First-principles data

ScSi₂Y₂ (space group P4/mbm, no. 127); r2SCAN; L* value 74; CIELAB red-green coordinate a* 0.00; yellowness (b*) -2; CIELAB chroma C* 2
Tb2Ni2Al (space group Immm); r2SCAN (remark: 4f levels left out); theoretical bandgap 0.00 eV